DFT results

crystal	symmetry	method	calculated band gap [eV]
Li5MoO5	C2/m	HSE	1.49
trigonal SrZrTeO$_{6}$	P312, trigonal	r²SCAN	3.43